tetragonal Al2 Bi1 Te4 (space group I4/m, tetragonal) by r2SCAN+rVV10 shifted to the HSE06 gap → refractive index at long wavelengths 3.15, electronic permittivity 9.91, refractive index at 589 nm 3.41, birefringence at long wavelengths 0.456, birefringence at 589 nm 0.758, onset of direct absorption at 1 per μm 1.40 eV
tetragonal Br2 I2 Pb1 Rb2 (space group I4/mmm, tetragonal) by r2SCAN shifted to the HSE06 gap + spin-orbit coupling → refractive index at long wavelengths 2.03, electronic permittivity 4.11, refractive index at 589 nm 2.22, birefringence at long wavelengths 0.008, birefringence at 589 nm 0.002, onset of direct absorption at 1 per μm 1.76 eV
trigonal Br1 Ca2 Cl1 H2 O2 (space group P3m1, trigonal) by r2SCAN shifted to the HSE06 gap → refractive index at long wavelengths 1.72, electronic permittivity 2.95, refractive index at 589 nm 1.74, birefringence at long wavelengths 0.007, birefringence at 589 nm 0.006, Abbe number 44
trigonal Br9 Ca1 Cs3 Sn2 (space group P-3m1, trigonal) by r2SCAN+rVV10 shifted to the HSE06 gap → refractive index at long wavelengths 2.02, electronic permittivity 4.08, refractive index at 589 nm 2.17, birefringence at long wavelengths 0.004, birefringence at 589 nm 0.005, onset of direct absorption at 1 per μm 2.73 eV
defect spinel Zn2Ti3O8 by r2SCAN shifted to the HSE06 gap → refractive index at long wavelengths 2.14, electronic permittivity 4.58, refractive index at 589 nm 2.20, Abbe number 25, onset of direct absorption at 1 per μm 4.46 eV, calculated onset above band gap 0.04 eV
triclinic C13H15NO6 (space group P-1, triclinic) by r2SCAN+rVV10 shifted to the HSE06 gap → refractive index at long wavelengths 1.69, electronic permittivity 2.84, refractive index at 589 nm 1.72, birefringence at long wavelengths 0.301, birefringence at 589 nm 0.337, Abbe number 26
orthorhombic perovskite HoGaO3 by r2SCAN shifted to the HSE06 gap → refractive index at long wavelengths 1.97, electronic permittivity 3.88, refractive index at 589 nm 2.00, birefringence at long wavelengths 0.032, birefringence at 589 nm 0.034, Abbe number 52
AgC2N2H4S (space group P-1) by r2SCAN+rVV10 shifted to the HSE06 gap → refractive index at long wavelengths 1.91, electronic permittivity 3.65, refractive index at 589 nm 1.96, birefringence at long wavelengths 0.368, birefringence at 589 nm 0.412, Abbe number 25
monoclinic Ge2 S2 Te1 (space group Cc, monoclinic) by r2SCAN+rVV10 shifted to the HSE06 gap → refractive index at long wavelengths 2.60, electronic permittivity 6.73, refractive index at 589 nm 3.04, birefringence at long wavelengths 0.387, birefringence at 589 nm 0.733, onset of direct absorption at 1 per μm 2.26 eV
orthorhombic C2H8N6O2 (space group Pna21, orthorhombic) by r2SCAN+rVV10 shifted to the HSE06 gap → refractive index at long wavelengths 1.62, electronic permittivity 2.64, refractive index at 589 nm 1.64, birefringence at long wavelengths 0.110, birefringence at 589 nm 0.113, Abbe number 55
triclinic Br8 I2 Rb1 U1 (space group P-1, triclinic) by r2SCAN+rVV10 shifted to the HSE06 gap → refractive index at long wavelengths 2.09, electronic permittivity 4.37, refractive index at 589 nm 2.32, birefringence at long wavelengths 0.566, birefringence at 589 nm 0.799, onset of direct absorption at 1 per μm 2.24 eV
rhombohedral Ba3 In1 O6 Rh1 (space group R-3c, rhombohedral) by r2SCAN shifted to the HSE06 gap → refractive index at long wavelengths 2.13, electronic permittivity 4.55, refractive index at 589 nm 2.20, birefringence at long wavelengths 0.128, birefringence at 589 nm 0.152, Abbe number 24
cubic Cd3 F12 Rb4 Sr1 (space group Im-3m, cubic) by r2SCAN shifted to the HSE06 gap → refractive index at long wavelengths 1.47, electronic permittivity 2.18, refractive index at 589 nm 1.48, Abbe number 79, onset of direct absorption at 1 per μm 7.26 eV, calculated onset above band gap 1.49 eV
Mg4GeSe6 (space group Cc) by r2SCAN+rVV10 shifted to the HSE06 gap → refractive index at long wavelengths 2.32, electronic permittivity 5.38, refractive index at 589 nm 2.46, birefringence at long wavelengths 0.034, birefringence at 589 nm 0.047, onset of direct absorption at 1 per μm 2.62 eV
LiAg(NO3)2 (space group C2/c) by r2SCAN shifted to the HSE06 gap → refractive index at long wavelengths 1.76, electronic permittivity 3.09, refractive index at 589 nm 1.80, birefringence at long wavelengths 0.385, birefringence at 589 nm 0.425, Abbe number 23
monoclinic Cs3 F7 Y1 (space group Cm, monoclinic) by r2SCAN shifted to the HSE06 gap → refractive index at long wavelengths 1.50, electronic permittivity 2.24, refractive index at 589 nm 1.52, birefringence at long wavelengths 0.094, birefringence at 589 nm 0.121, Abbe number 19
CsRbPdF6 (space group P3m1) by r2SCAN shifted to the HSE06 gap → refractive index at long wavelengths 1.63, electronic permittivity 2.66, refractive index at 589 nm 1.65, birefringence at long wavelengths 0.026, birefringence at 589 nm 0.027, Abbe number 37
trigonal Mn4 Nb2 O9 (space group P-3c1, trigonal) by r2SCAN+U shifted to the HSE06 gap → refractive index at long wavelengths 2.17, electronic permittivity 4.73, refractive index at 589 nm 2.26, birefringence at long wavelengths 0.096, birefringence at 589 nm 0.108, Abbe number 18
cubic Br6 Cs2 Ga1 V1 (space group Fm-3m, cubic) by r2SCAN+U+rVV10 shifted to the HSE06 gap → refractive index at long wavelengths 2.12, electronic permittivity 4.51, refractive index at 589 nm 2.34, onset of direct absorption at 1 per μm 2.76 eV, calculated onset above band gap 1.05 eV, onset of direct absorption at 10 per μm 2.88 eV
monoclinic C14H10CdN12S2 (space group C2/c, monoclinic) by r2SCAN+rVV10 shifted to the HSE06 gap → refractive index at long wavelengths 1.81, electronic permittivity 3.29, refractive index at 589 nm 1.87, birefringence at long wavelengths 0.371, birefringence at 589 nm 0.407, Abbe number 22
monoclinic Bi1 I1 O3 Te1 (space group P21/c, monoclinic) by r2SCAN shifted to the HSE06 gap + spin-orbit coupling → refractive index at long wavelengths 2.40, electronic permittivity 5.78, refractive index at 589 nm 2.58, birefringence at long wavelengths 0.266, birefringence at 589 nm 0.345, Abbe number 9.1
CsOsOBr4 (space group C2/m) by r2SCAN+rVV10 shifted to the HSE06 gap → refractive index at long wavelengths 3.36, electronic permittivity 11.3, refractive index at 589 nm 1.94, birefringence at long wavelengths 1.422, birefringence at 589 nm 1.850, onset of direct absorption at 1 per μm 0.38 eV
SrPtBr6 (space group C2/c) by r2SCAN+rVV10 shifted to the HSE06 gap → refractive index at long wavelengths 2.29, electronic permittivity 5.25, refractive index at 589 nm 2.56, birefringence at long wavelengths 0.100, birefringence at 589 nm 0.247, onset of direct absorption at 1 per μm 2.49 eV
monoclinic Ag2 O7 Ru2 (space group C2/m, monoclinic) by r2SCAN shifted to the HSE06 gap → refractive index at long wavelengths 3.08, electronic permittivity 9.50, refractive index at 589 nm 3.62, birefringence at long wavelengths 0.690, birefringence at 589 nm 1.373, onset of direct absorption at 1 per μm 1.55 eV
orthorhombic Cs2 Hf1 S3 (space group Cmcm, orthorhombic) by r2SCAN+rVV10 shifted to the HSE06 gap → refractive index at long wavelengths 2.08, electronic permittivity 4.32, refractive index at 589 nm 2.19, birefringence at long wavelengths 0.110, birefringence at 589 nm 0.186, Abbe number 11
Ti2Ni2GaSb (space group I-42d) by r2SCAN shifted to the HSE06 gap → refractive index at long wavelengths 4.64, electronic permittivity 21.5, refractive index at 589 nm 4.75, birefringence at long wavelengths 0.006, birefringence at 589 nm 0.712, onset of direct absorption at 1 per μm 1.04 eV
monoclinic Cu2 Nb8 O21 (space group C2/m, monoclinic) by r2SCAN shifted to the HSE06 gap → refractive index at long wavelengths 2.52, electronic permittivity 6.36, refractive index at 589 nm 2.92, birefringence at long wavelengths 0.167, birefringence at 589 nm 0.592, onset of direct absorption at 1 per μm 2.18 eV
tetragonal Al1 F6 Li1 Ni1 (space group P42nm, tetragonal) by r2SCAN+U shifted to the HSE06 gap → refractive index at long wavelengths 1.45, electronic permittivity 2.09, refractive index at 589 nm 1.45, birefringence at long wavelengths 0.020, birefringence at 589 nm 0.021, Abbe number 100
monoclinic Ag2 S2 Se1 Te1 (space group Cc, monoclinic) by r2SCAN+rVV10 shifted to the HSE06 gap → refractive index at long wavelengths 3.03, electronic permittivity 9.20, refractive index at 589 nm 3.91, birefringence at long wavelengths 0.218, birefringence at 589 nm 0.504, onset of direct absorption at 1 per μm 2.05 eV
monoclinic C12H6F6N2O (space group C2/c, monoclinic) by r2SCAN+rVV10 shifted to the HSE06 gap → refractive index at long wavelengths 1.67, electronic permittivity 2.77, refractive index at 589 nm 1.70, birefringence at long wavelengths 0.232, birefringence at 589 nm 0.256, Abbe number 26
C17H22N2O2 (space group P1) by r2SCAN+rVV10 shifted to the HSE06 gap → refractive index at long wavelengths 1.74, electronic permittivity 3.02, refractive index at 589 nm 1.77, birefringence at long wavelengths 0.079, birefringence at 589 nm 0.088, Abbe number 28
CsNpTe2Cl (space group P21/m) by r2SCAN+rVV10 shifted to the HSE06 gap → refractive index at long wavelengths 2.48, electronic permittivity 6.17, refractive index at 589 nm 2.60, birefringence at long wavelengths 0.526, birefringence at 589 nm 0.695, onset of direct absorption at 1 per μm 1.47 eV